Simulation summary

[RPBE//rev-vdW-DF2] reaction SiH2I2* → SiHI2* + H* on Si-terminated tetragonal MoSi2(112) precovered with 3.6 (Cp) per nm², 1.65 nm² cell (remark: the layer rearranges into a higher form than its reference, and a lower one may exist; the search may have missed a lower arrangement of the layer; the barrier may be too low, as DFT didn't follow the whole path; the reactant is unbound in this method, so this means little): activation energy from the adsorbed reactant = 2.06 eV
[r²SCAN+rVV10//rev-vdW-DF2] the reaction HfHCpN* → HfCpN* + H* on Hf/N-terminated HfN(100) (remark: the same calculation in rev-vdW-DF2 missed its lab check): activation energy from the adsorbed reactant = 1.24 eV
[optB88-vdW//rev-vdW-DF2] reaction Ir(MeCp)(chd)* → Ir(MeCp)* + chd* on Ir(211), chd: 1,3-cyclohexadiene (remark: the same calculation in rev-vdW-DF2 missed its lab check; an adsorbate's ring lies on the surface, and has nearly left its metal; DFT didn't follow the whole path; an earlier saddle may be higher): activation energy from the adsorbed reactant = 0.53 eV
[RPBE//rev-vdW-DF2] *HCOOH → *COOH + *H over Pt(111): activation energy from the adsorbed reactant = 0.69 eV, E_a,app (from the gas-phase reactant) = 0.73 eV
[rev-vdW-DF2] the reaction (CH3)3CNH2* → CH3C(CH2)(CH3)NH2* + H* on Ru(0001) precovered with 1.9 chd per nm², 1.59 nm² cell, chd: 1,3-cyclohexadiene (remark: this method missed its lab check on clean surfaces' barriers): activation energy from the adsorbed reactant = 0.65 eV
[optB88-vdW//rev-vdW-DF2] Ti(CH3)Cl3* → TiCl3* + CH3* on Al-terminated Al3Ti(110) with 7.1 CH3 nm⁻² preadsorbed, 1.4 nm² cell (remark: the same calculation in rev-vdW-DF2 missed its lab check on clean surfaces' barriers; an adsorbed state may be short-lived; the layer has a lower arrangement that the search missed; the saddle has no imaginary mode on a rigid slab; the program warned about an electronic state; the search may have missed a lower arrangement of the layer; the layer is metastable; a lower path may have been missed): activation energy from the adsorbed reactant = 1.38 eV
[optB88-vdW//rev-vdW-DF2] reaction cyclo[CH2CH2CH2CHCH2CH2CHCH]* → cod* + H* on Al/Cu-terminated θ-CuAl2(101), cod: 1,5-cyclooctadiene (remark: the same calculation in rev-vdW-DF2 missed its lab check; the barrier may be too low, as DFT didn't follow the whole path): activation energy from the adsorbed reactant = 1.38 eV
[r²SCAN+rVV10//rev-vdW-DF2] reaction TaH2(NH2)Cp2* → TaH(NH2)Cp2* + H* on N-terminated ε-TaN(10-11) (remark: the same calculation in rev-vdW-DF2 missed its lab check; an H atom lies under the surface at this top, so a lower path may exist): activation energy from the adsorbed reactant = 0.77 eV